Within DFT (r2SCAN), an H atom (of a hydroxyl; nearest O at 1.021 and 1.52 Å; its O has Ga at 1.85 Å (which has 4 O), Ga at 1.93 Å (5 O)) at interstitial H (charge +1; as a hydroxyl; nearest metals Ga at 2.3 Å, Ga at 2.3 Å, Ga at 2.5 Å, Ga at 2.5 Å and Ga at 3.1 Å) in non-crystalline Ga2O3 (remark: such values missed their lab check, which had only other elements; a learned potential made the glass) is found to have a ²H quadrupole coupling constant C_Q of 0.142 MHz and an electric-field-gradient (EFG) asymmetry η of 0.11.
The Ba-Li pair (Ba_Hf–Li_i) in monoclinic HfO2 (space group P21/c) (charge 0, spin 1/2, about C1 symmetry, nucleus: O with 3 Hf at 2.04 to 2.12 Å, 2.63 Å from the atom with the most spin) was studied in PBEsol on HSE06 geometries (remark: this charge is never the stable one), where its ¹⁷O hyperfine coupling (A_xx + A_yy + A_zz)/3 equals -5.54 MHz, its anisotropic part b of the ¹⁷O hyperfine interaction (A∥ = a_iso + 2b) equals -6.14 MHz, its ¹⁷O quadrupolar coupling constant C_Q equals -0.50 MHz and its Voronoi atomic spin population ρ equals 0.037 electrons.
Substitutional Pd on the C site (Pd_C) in 4H-SiC (polytype 4H, site C_h, defect charge q = 0, defect conc. 1E20/cm3, directional avg.) was studied in HSE06 (partly with r2SCAN force constants) + T-matrix and Boltzmann transport (remark: the same calculation in r2SCAN missed its lab check; from a small supercell, whose images affect the defect strongly), where its lattice thermal conductivity suppression (1 − κ_L/κ_L,0) at 300 K equals 70 % and its defect-induced thermal resistivity at 300 K equals 5.0 m K/kW.
gaseous S(NEt2)2 (name: bis(diethylamido)sulfur) was studied in PBE0-D3(BJ)//ωB97X-D3(BJ) (remark: not checked against measurements), where its IP_vert equals 7.85 eV and its adiabatic ionization energy (AIE) equals 6.77 eV.
Sc at the Σ9 (221)[1-10] symmetric tilt grain boundary in bcc Mo (substituting for Mo, 3.36 solute atoms per nm²) was studied in PBEsol + Landauer transport (remark: the same calculation in r2SCAN missed its lab check on pure metals' clean boundaries; may not be converged), where its excess specific resistance relative to the clean boundary equals 0.136 fΩ m², its Sharvin-corrected specific resistance equals 0.982 fΩ m², its mean electron reflectivity equals 54.9 % and its Landauer–Büttiker conductance per unit area equals 0.5588 ×10¹⁵ S/m².
Within rev-vdW-DF2, HI* → H* + I* on Si-terminated NiSi2(111) with 6.9 I/nm² preadsorbed (periodic surface cell of 1.15 square nanometres) (remark: not checked against measurements; an adsorbed state may be short-lived) is found to have a reaction energy with each species adsorbed separately of -0.86 eV.
the reaction Ni(tmeda)Cl2* → Ni(tmeda)Cl* + Cl* on Ni/Si-terminated NiSi(111) precovered with 2.6 N(CH3)2 per nm² (1.54 nm² cell, tmeda: tetramethylethylenediamine) was studied in r2SCAN+rVV10//rev-vdW-DF2 (remark: the same calculation in rev-vdW-DF2 missed its lab check on clean surfaces' barriers; the barrier may be too high, as the path starts above the reactants' lowest state; may be bound too weakly, as this method favours another spin; it binds differently on the clean surface), where its change in apparent activation energy relative to the clean surface, both measured from the gas phase equals 1.87 eV.
Within r2SCAN+rVV10//rev-vdW-DF2, CH3O on Rh(211) with 1.7 preadsorbed MeCp ligands per nm² (periodic surface cell of 1.78 square nanometres) (remark: the same calculation in rev-vdW-DF2 missed its lab check on clean surfaces; the layer has a lower arrangement that the search missed; the slab's lower magnetic state isn't used; the clean surface's cell may differ in width) is found to have a ΔE_ads relative to the clean surface (positive = weaker adsorption) of 0.09 eV.
Within r2SCAN+rVV10, the reaction Si-O + H2 → Si-H + H-O of one molecule with one Si-O bond in amorphous MgSiO3 (lowest found in a search over such bonds) (remark: barely checked against measurements; a learned potential made the glass; probably about 0.2 eV too low, to judge by coupled cluster on molecules; the search is unsure in glasses with a metal) is found to have a transition state energy E_TS (referenced to the free gas and pristine glass) of 1.60 eV.
The O-H pair (O_P–H_i) in GaP (charge +1, spin 1/2, about Cs symmetry, nucleus: P with 4 Ga at 2.33 to 2.36 Å, 2.33 Å from the atom with the most spin, mean of 2 alike) was studied in PBEsol on HSE06 geometries (remark: this charge is never the stable one; the isotropic part lacks core polarization; in a test radical the isotropic part was over 25% off the all-electron value), where its isotropic component of the phosphorus-31 hyperfine tensor equals 30.9 MHz and its axial hyperfine parameter b of phosphorus-31 (with A∥ = a + 2b) equals 14.9 MHz.
Within DFT (PBEsol), Bi_4 on clean ZrN(100) (putative global minimum, unreacted with the surface) (remark: the same calculation in r2SCAN+rVV10 missed its lab check) is found to have a binding energy per atom relative to isolated adatoms (positive = bound) of 0.00 eV, a per-atom atomisation energy of the adsorbed cluster into gas-phase atoms, leaving the clean slab of 3.08 eV and an E_frag (2 + 2 atoms, fragments adsorbed) of 0.93 eV.
Within a mean-field microkinetic model on RPBE//rev-vdW-DF2 (worse than guessing on published processes), thermal ALD of ruthenium films on Ru(0001) from RuOF4, with SiH(CH3)3 as the second reactant (doses: 10 Pa for 2 s then 100 Pa for 10 s, with 5 s purges) (remark: this model missed its lab check; some by-products' volatility is assumed; no growth of Ru, with solid SiO2 favoured; that may be false, as this functional puts deposition too far uphill; the cycles swing, perhaps falsely, and their mean is taken) is found to have a net Ru gain per ALD cycle at a substrate temperature of 300 °C of 0.11 atoms/nm².